The etch step (*O)3SiF + HF(g) → (*O)2SiF2 + *OH (HF breaking the Si-O back bond; biaxially strained by -4%) on α-cristobalite SiO2(101) with 4.9 single silanols per nm² (1.50 nm² cell) was studied in RPBE//r2SCAN+rVV10 (remark: not checked against measurements), where its ΔE_ads prior to reaction (< 0 when bound) equals -0.38 eV, its energy change on forming the product from the separated reactants equals 0.62 eV and its energy change on forming the product from the separated reactants at the most favourable site identified equals -0.11 eV.